Simulation summary

formula, system, method, remark, bond length O-Si [Å], bond length O-Y (to the adsorbate) [Å], hydrogen-bond length from H to its acceptor (accepted from O) [Å]
"hydroxylated α-cristobalite SiO₂(101) (single silanols, 4.9 OH/nm²)", "surface O atom (bonded to Si, and to Y of the adsorbate; accepting an H bond from O; 0.3 Å below the adsorbate-free surface's top heavy atom) beside the adsorbed product of the step O-H* + YCp3 → O-Y(C5H5)2* + CpH, 0.61 nm⁻² coverage", r2SCAN+rVV10, the product may have lower forms, 1.59, 2.20, 2.16